Simulation summary

Formula & Space group & System & experiment & Theory & Remark & Result \\
\hline
chalcopyrite ZnSnAs2 & I-42d & -2.4% uniaxial strain along [001] & - & HSE06 hybrid DFT & - & ⟨ε$_{⊥}$⟩ 0.804 % \\
TaMoRu₃Rh₃ & #187 & - & - & PET-OMAD-S (machine-learned potential) & - & VRH shear modulus G 140.3 GPa; polycrystalline Young's modulus (Hill) 360.9 GPa; c$_{11}$ 468.0 GPa; c$_{12}$ 190.8 GPa; c$_{13}$ 171.5 GPa; c$_{33}$ 533.0 GPa \\
MnFePt2Ni8 & C2/m & - & - & PBEsol+DMFT & - & largest long-lived d-shell local moment in the paramagnetic state 3.707 Bohr magnetons; maximum equal-time d-shell moment 3.843 Bohr magnetons \\
tetragonal intermetallic MgZrRuCu & P4mm & - & - & PET-OMat-S (machine-learned potential) & - & K$_{0}$ 103 GPa \\
chalcopyrite LiGaSe$_{2}$ & - & - & - & DFT-LDA & without LO-TO splitting & highest optical phonon frequency at Γ 364 cm-1 \\
3R beta-CuCNS & - & -1% [11$\bar{2}$0] uniaxial strain & - & BLYP & - & strain energy per atom 0.189 meV/atom; uniaxial stress σ (positive in tension) -0.318 GPa \\
trigonal ZnLaNi$_{2}$As$_{2}$ (zinc lanthanum nickel arsenide) & P$\bar{3}$m1 & lattice fixed to that of MgLaNi$_{2}$As$_{2}$ & - & DFT (PBEsol) & - & c-axis resistivity–mean free path product 16.63 10⁻¹⁶ Ω m² \\
tetragonal intermetallic TiRhCu$_{2}$ & I4/mmm & - & - & r2SCAN meta-GGA & - & basal-plane resistivity due to electron-phonon scattering at 300 K 16.20 μΩ cm; c-axis electron-phonon resistivity at 300 K 33.27 μΩ cm; λ$_{e}$-ph 0.319; average distance an electron travels between collisions at 300 K 9.312 nm \\
MgScTi & P3m1 & on the lattice of MgScZr & - & PBEsol+SOC & - & density of states N(E) averaged over approximately E$_{F}$ ± 0.2 eV 1.173 states/eV per atom; Fermi-surface average of v$_{F}$ 1.452 10⁵ m/s \\
OBr2 & I41/amd & - & - & r2SCAN+D3(BJ) & without LO-TO splitting & highest optical phonon frequency at Γ 517 cm-1 \\
rhombohedral intermetallic Ti$_{3}$Mg$_{2}$ & R$\bar{3}$m & - & - & DFT (PBEsol) & without LO-TO splitting & highest optical phonon frequency at Γ 316 cm-1 \\
hexagonal intermetallic ScMg$_{3}$ & P6$_{3}$/mmc & - & - & MACE-MPA-0 (machine-learned potential) & - & volume 23.1 Å3/atom \\
orthorhombic CdSiPBi & I2$_{1}$2$_{1}$2$_{1}$ & +2.4% [010] uniaxial strain & - & r2SCAN meta-GGA & without LO-TO splitting & highest optical phonon frequency at Γ 415 cm-1 \\
LaY2CuO6 & Pm & - & - & DFT (PBEsol) & doubtful: the cell and its end members may not have kept one structure & mixing energy relative to La$_{3}$CuO$_{6}$ and Y$_{3}$CuO$_{6}$ in the P2/m structure 27.34 meV/atom \\
TaIrSi & F-43m & - & - & BLYP & - & K$_{0}$ 199 GPa \\
rhombohedral MoGeO$_{2}$ & R$\bar{3}$m & - & - & HSE06 hybrid DFT & without LO-TO splitting & highest optical phonon frequency at Γ 609 cm-1 \\
tetragonal intermetallic VPd$_{2}$Zn & P4/mmm & - & - & r2SCAN meta-GGA & - & heat of formation -0.38 eV atom⁻¹ \\
tetragonal TiSi$_{3}$C$_{4}$ & P$\bar{4}$m2 & - & - & DD-r2SCANH & - & computed E$_{g}$ (direct) 2.236 eV \\
tetragonal GeO$_{2}$ & I4$_{1}$/amd & - & GeO2 (amorphous): formation enthalpy = -129.08 kcal/mol & r2SCAN meta-GGA & - & heat of formation -1.74 eV atom⁻¹ \\
tetragonal In$_{5}$P$_{4}$Sb & I$\bar{4}$ & - & - & r2SCAN meta-GGA & - & m$_{h}$* (harmonic average over directions) 0.137 m0 \\
monoclinic YVOSe$_{2}$ & C2/m & P = 5 GPa & - & r2SCAN+D3(BJ) & - & net spin moment 0.40 Bohr magnetons per atom \\
tetragonal TiMnSb (titanium manganese antimonide) & P4/nmm & - & - & PBEsol+DMFT & - & largest long-lived d-shell local moment in the paramagnetic state 0.317 Bohr magnetons; maximum equal-time d-shell moment 1.964 Bohr magnetons; m*/m$_{band}$ 1.374 \\
orthorhombic intermetallic VWPd$_{2}$ & Cmmm & - & - & r2SCAN meta-GGA & - & D$_{calc}$ 12.79 g/cm³; average nearest-neighbor distance 2.681 Å; unit cell dimension a 5.362 Å; unit-cell edge length b 8.055 Å; unit-cell parameter c 2.690 Å; average Pd-site bond length (12 nearest neighbors) 2.740 Å \\
tetragonal Rb$_{2}$MgCl$_{4}$ (rubidium magnesium chloride) & I4/mmm & - & - & DFT (PBEsol) & without LO-TO splitting & highest optical phonon frequency at Γ 283 cm-1 \\
cubic Sr$_{4}$In$_{6}$O$_{12}$Te & I$\bar{4}$3m & - & - & r2SCAN meta-GGA & - & static k value 9.5 \\
tetragonal LaPdSi (lanthanum palladium silicide) & I4$_{1}$md & - & - & HSEsol & - & volume 21.7 Å3/atom \\
tetragonal GdCo$_{2}$Si$_{2}$ (gadolinium cobalt silicide) & P4/mmm & lattice fixed to that of GdIr$_{2}$Si$_{2}$ & - & r2SCAN meta-GGA & - & net spin moment 0.19 Bohr magnetons per atom \\
orthorhombic AlB$_{3}$N$_{2}$As$_{2}$ & Cmm2 & - & - & PET-MAD-S 1.6 (machine-learned potential) & - & VRH shear modulus G 91.88 GPa; polycrystalline Young's modulus (Hill) 230.9 GPa; Γ-point frequency of the computational cell's topmost phonon branch 787.8 cm-1; Hill-averaged Poisson ratio 0.257; longitudinal sound speed in the polycrystalline material 7.737 km/s; v$_{t}$ (polycrystal) 4.426 km/s \\
Zr2ZnIn & P4/mmm & - & - & DFT-LDA & - & density of states N(E) averaged over approximately E$_{F}$ ± 0.4 eV 0.844 states/eV per atom \\
HfZr5C3N3 & P3m1 & - & - & r2SCAN meta-GGA & - & computed energy gap 0.00 eV \\
tetragonal intermetallic Ta$_{2}$RuNiSn$_{2}$ & I$\bar{4}$2d & - & - & DFT-LDA & doubtful: it includes the strain energy of another functional's geometry & heat of formation -0.26 eV atom⁻¹ \\
tetragonal CaCdGe (calcium cadmium germanide) & P4/nmm & - & - & PET-MAD-S 1.6 (machine-learned potential) & - & K$_{0}$ 53 GPa \\